{"compound": "Bi2Si2O7", "space_group": "C2/m", "system": "at 3 GPa", "method": "optB88-vdW", "atomic volume [Å³ per atom]": 13.8}